First-principles data

compound & symmetry & theory & remark & formation energy referenced to the P-43m phases of Nb2Cd3P4 and Nb2Cd3Sb4 [meV atom⁻¹] \\
\hline
Nb2Cd3SbP3 & R3m & PET-OMAD-S (machine-learned potential) & doubtful: the cell and its end members may not have kept one structure & -20.55 \\
Nb2Cd3Sb3P & R3m & r²SCAN & doubtful: the cell and its end members may not have kept one structure & -19.69 \\